Within scalar-relativistic ωB97M-V, a pair of neutral Hf and Hg atoms in vacuum (collision treated classically, repulsive wall only, lowest state found, as a function of relative translational energy) (remark: not checked against measurements) is found to have a cross section for momentum transfer at an energy of 100 eV of 5.66 Å², a cross section for momentum transfer at an energy of 300 eV of 3.71 Å², a cross section for momentum transfer at an energy of 1000 eV of 2.21 Å² and a cross section for momentum transfer at an energy of 3000 eV of 1.30 Å².
an isolated pair of neutral Re and Os atoms (lowest electronic state found, classical scattering by the repulsive part of the potential, by centre-of-mass energy) was studied in scalar-relativistic PBE0 (remark: not checked against measurements), where its cross section for momentum transfer at an energy of 100 eV equals 5.08 Å², its cross section for momentum transfer at an energy of 300 eV equals 3.53 Å², its cross section for momentum transfer at an energy of 1000 eV equals 2.17 Å² and its cross section for momentum transfer at an energy of 3000 eV equals 1.29 Å².